Computed values

Q: What does r2SCAN on r2SCAN+rVV10 geometries give for one H2O molecule in a-Nb2O5 (remark: not checked against measurements; a learned potential made the glass; for the intact gas, which may also react with the glass; in some cells counted from a lower form of the glass)?
A: The incorporation energy at the lowest-energy site (relative to the isolated gas species, negative if bound, median of 5 supercells) is -1.08 eV.

Task: estimate the r2SCAN on r2SCAN+rVV10 geometries result for one NH3 molecule in amorphous SiOₓ with x = 1.75 (modelled as Si40O70) (remark: not checked against measurements; the glass is a bond-switching model).
Answer: incorporation energy at the lowest-energy site (relative to the isolated gas species, negative if bound, median of 5 supercells) -0.47 eV

Task: estimate the rev-vdW-DF2 on r2SCAN+rVV10 geometries result for one Kr atom in a-MgAl2O4 (remark: not checked against measurements; a learned potential made the glass).
Answer: incorporation energy at the lowest-energy site (relative to the isolated gas species, negative if bound, median of 5 supercells) 2.29 eV

Task: estimate the r2SCAN+rVV10 result for one triplet O2 molecule in amorphous HfAl2O5 (remark: not checked against measurements; a learned potential made the glass; the search can miss sites where the gas takes an electron or reacts; in some cells the gas is partly an ion, which semilocal DFT favours, or some of the gas's spin passes to the glass).
Answer: incorporation energy at the lowest-energy site (relative to the isolated gas species, negative if bound, median of 5 supercells) 0.61 eV and median of the minimum-energy-site solution energies of 5 cells (ZPVE included, free gas as reference, negative means bound) 0.66 eV

Q: What does r2SCAN+rVV10 give for one HF molecule in x = 1.5 composition of a-SiOₓ modeled by Si44O66 (remark: not checked against measurements; the glass is a bond-switching model)?
A: The incorporation energy at the lowest-energy site (relative to the isolated gas species, negative if bound, median of 5 supercells) is -0.59 eV and the median of the minimum-energy-site solution energies of 5 cells (ZPVE included, free gas as reference, negative means bound) is -0.52 eV.

Task: estimate the rev-vdW-DF2 on r2SCAN+rVV10 geometries result for one NO molecule in a-SiO2 (1 OH per 6 Si, Si36O75H6 supercell) (remark: not checked against measurements; the glass is a bond-switching model; the search can miss sites where the gas takes an electron or reacts).
Answer: incorporation energy at the lowest-energy site (relative to the isolated gas species, negative if bound, median of 5 supercells) -0.31 eV

Q: What does r2SCAN+rVV10 give for one Kr atom in organosilica glass (SiCOH) with equimolar CH3 and Si (model composition Si22C22O33H66) (remark: not checked against measurements; the glass is a bond-switching model)?
A: The incorporation energy at the lowest-energy site (relative to the isolated gas species, negative if bound, median of 5 supercells) is -0.20 eV and the median of the minimum-energy-site solution energies of 5 cells (ZPVE included, free gas as reference, negative means bound) is -0.19 eV.

Task: estimate the PBE0-D3(BJ) on r2SCAN+rVV10 geometries result for one N2 molecule in a-Ta3N5 (remark: not checked against measurements; a learned potential made the glass; for the intact gas, which may also react with the glass).
Answer: incorporation energy at the lowest-energy site (relative to the isolated gas species, negative if bound, median of 5 supercells) 1.08 eV

Task: estimate the r2SCAN+rVV10 result for one NH3 molecule in amorphous GeS2 (remark: not checked against measurements; a learned potential made the glass).
Answer: incorporation energy at the lowest-energy site (relative to the isolated gas species, negative if bound, median of 5 supercells) -1.26 eV and median of the minimum-energy-site solution energies of 5 cells (ZPVE included, free gas as reference, negative means bound) -1.13 eV

Task: estimate the PBE0-D3(BJ) on r2SCAN+rVV10 geometries result for one Cl2 molecule in a-GeSe2 (remark: not checked against measurements; a learned potential made the glass; for the intact gas, which may also react with the glass; in some cells the gas is partly an ion, which semilocal DFT favours).
Answer: incorporation energy at the lowest-energy site (relative to the isolated gas species, negative if bound, median of 5 supercells) -0.50 eV